With r2SCAN, we obtain for rhombohedral Ru3AlCo3 (R3m) (-2.4% [0001] uniaxial strain) (remark: not the ground state) a DOS within ~0.2 eV of EF of 0.825 states/eV per atom, a near-EF spin polarization of -25.26 % and a largest on-site spin moment of 2.082 μ_B.

Calculations on trigonal In2AlNAs2 (P-3m1) with OFR2 yield a DOS within ~0.2 eV of EF of 0.342 states/eV per atom.

With PBEsol, we obtain for tetragonal RuMn2Al3 (P4/mmm) a DOS within ~0.2 eV of EF of 0.742 states/eV per atom, a near-EF spin polarization of -62.91 % and a largest on-site spin moment of 2.061 μ_B.

With vdW-DF-C09, we obtain for cubic CrMn2Pt (Fm-3m) (remark: doubtful) a DOS within ~0.2 eV of EF of 0.976 states/eV per atom, an average band velocity magnitude at EF of 3.411 10⁵ m/s, a near-EF spin polarization of -21.88 % and a largest on-site spin moment of 3.755 μ_B.

With r2SCAN, we obtain for tetragonal ScCu5Sb (P4/mmm) a DOS within ~0.2 eV of EF of 0.454 states/eV per atom.

With r2SCAN, we obtain for orthorhombic Hf2ZrVN4 (Pmmm) a DOS within ~0.2 eV of EF of 0.265 states/eV per atom, a near-EF spin polarization of -6.93 %, a G_VRH of 167.0 GPa, an E_VRH of 412.8 GPa, a largest on-site spin moment of 1.952 μ_B and a Poisson's ratio from the Hill-averaged bulk and shear moduli of 0.236.

With PBEsol, we obtain for tetragonal Fe7AlN2 (P4/mmm) a DOS within ~0.2 eV of EF of 1.043 states/eV per atom, a near-EF spin polarization of -21.56 %, a largest on-site spin moment of 2.970 μ_B, a magnetocrystalline anisotropy energy E_MCA (positive favors an easy axis) of -0.005 meV/atom, a K_MCA (> 0 for an easy axis) of -0.082 MJ/m³ and an element-resolved orbital moment for the most magnetic element of 0.031 μ_B.

Calculations on Co3Ga2Zn2 (R-3m) (on the lattice of Co3Ga2Al2) with SOGGA (remark: doubtful: the average over energy may be far from the value at the Fermi level itself, and can even change the other way) yield a DOS within ~0.2 eV of EF of 0.823 states/eV per atom.

Calculations on WC-type ZrTe (-1.5% [1-100] uniaxial strain) with v2-sregTM yield a DOS within ~0.2 eV of EF of 0.152 states/eV per atom and an average band velocity magnitude at EF of 2.765 10⁵ m/s.

Calculations on rhombohedral Sc2InS (R3m) (under +3.38% shear between [0001] and [1-100]) with r2SCAN yield a DOS within ~0.2 eV of EF of 0.512 states/eV per atom, an average band velocity magnitude at EF of 3.799 10⁵ m/s, an energy relative to the unstrained structure of 4.093 meV/atom and a tangential stress of 1.855 GPa.

Calculations on monoclinic Mo2As3 (C2/m) (uniaxial ε_[001] = +2%, ε⊥ = 0) with HSE06 yield a DOS within ~0.2 eV of EF of 0.243 states/eV per atom.

With PBEsol, we obtain for Sr2Ti2As2OF2 (I4/mmm) (on the lattice of Sr2Ti2Sb2OF2) a DOS within ~0.2 eV of EF of 0.420 states/eV per atom.

With TPSS, we obtain for orthorhombic ordered Mg1.5Zn0.5Au (Cmmm) (-3% [010] uniaxial strain) (remark: doubtful: the k-mesh, or the interpolation on it, may be too coarse) a DOS within ~0.2 eV of EF of 0.264 states/eV per atom.

With PBEsol, we obtain for cubic Ni3AgIn4 (Im-3m) (under +0.75% shear between [001] and [110]) a DOS within ~0.2 eV of EF of 0.377 states/eV per atom, an energy relative to the unstrained structure of 0.122 meV/atom and a tangential stress of 0.366 GPa.

Calculations on Ru2CoPt4Al (P4/mmm) (on the lattice of Ru2CoPt4Cu) with r2SCAN yield a DOS within ~0.2 eV of EF of 0.797 states/eV per atom, a near-EF spin polarization of 0.21 % and a largest on-site spin moment of 2.244 μ_B.

With r2SCAN, we obtain for tetragonal ScSi2 (I4/mmm) a DOS within ~0.2 eV of EF of 0.920 states/eV per atom, an average band velocity magnitude at EF of 4.384 10⁵ m/s and a ΔE relative to Cmcm of 270.7 meV/atom.